{"compound": "amorphous indium gallium zinc oxide with an atomic ratio of In:Ga:Zn = 4:1:1", "system": "In atom (bonded to 6 O; 2.97 Å from the defect) at interstitial H (charge -1; as H on metal; nearest metals In at 1.9 Å, In at 2.0 Å, Ga at 2.8 Å, In at 3.0 Å and In at 3.1 Å)", "method": "HSE06 on r²SCAN geometries", "remark": "such values missed their lab check, which had only other elements; a learned potential made the glass; usually not the lowest form at this charge", "quadrupole coupling C_Q of ¹¹⁵In [MHz]": -186}
{"compound": "aniline adsorbed on a free monolayer of WSe2", "system": "coverage 0.66 × 10¹⁴ cm⁻², molecular state", "method": "rev-vdW-DF2//r²SCAN+rVV10", "remark": "not checked against measurements", "adsorption energy (negative if bound) [eV]": -0.56}